First-principles data

Ni2W [Cmcm] by r2SCAN => ΔHf -0.04 eV per atom
GaAuNi2 [P4/mmm] by RPA@r2SCAN => ΔHf -0.23 eV per atom
SnAuCo [I4/mmm] by PBEsol => ΔHf 0.00 eV per atom
Au2LiSi [Fm-3m] by PBEsol => ΔHf -0.32 eV per atom
PbAlPt [F-43m] by r2SCAN => ΔHf -0.43 eV per atom
NbBiPb2O6 [C2/m] by HSE06 => ΔHf -1.68 eV per atom
HfGa2MgO6 [R3] by r2SCAN+D3(BJ) => ΔHf -2.76 eV per atom
CuBa2LiAs2 [P-6m2] by LDA (remark: doubtful: it includes the strain energy of another functional's geometry) => ΔHf -0.86 eV per atom
TaAu [Pmma] by r2SCAN+SOC => ΔHf -0.05 eV per atom
La2Ge2Te [R-3m] by GAM => ΔHf -0.77 eV per atom
La3AlO [Pm-3m] by HSE06 (remark: doubtful: it includes the strain energy of another functional's geometry) => ΔHf -1.44 eV per atom
Nb3Ir [Pm-3n] by PBEsol => ΔHf -0.43 eV per atom
Zn2Cd2SnTe5 [R3m] by LDA => ΔHf -0.26 eV per atom
Al3PTe2 [I4/mmm] by PBEsol => ΔHf -0.24 eV per atom
Hf3SiC [Pm-3m] by BEEF-vdW => ΔHf -0.37 eV per atom
BaLiSH [P4/nmm] by MACE-MPA-0 (machine-learned potential) => ΔHf -1.13 eV per atom